DFT results

In2Ga3P2As3 (Imm2, no. 44), 1 GPa
functional: PBEsol
hole effective mass (harmonic mean over directions): 0.076 mₑ

MgSnO3 (P4mm, no. 99)
functional: vdW-DF
remark: doubtful
hole effective mass (harmonic mean over directions): 2.422 mₑ

HfZr3O8 (Pm, no. 6), (001) in-plane biaxial strain of +2.4%
functional: LDA
hole effective mass (harmonic mean over directions): 3.323 mₑ

BaCaTi2O6 (P4/mmm, no. 123), +5.4% shear deformation between [110] and [001]
functional: PBE
remark: doubtful
hole effective mass (harmonic mean over directions): 1.236 mₑ

Li2TiWO6 (R3, no. 146)
functional: PBE
hole effective mass (harmonic mean over directions): 1.890 mₑ

Hf3SnS8 (I-42m, no. 121)
functional: PBE
hole effective mass (harmonic mean over directions): 0.597 mₑ

Pb3HfZr2Se9 (P3m1)
functional: r²SCAN
hole effective mass (harmonic mean over directions): 0.649 mₑ

B2Te5 (I4/m, no. 87)
functional: PBE
hole effective mass (harmonic mean over directions): 0.342 mₑ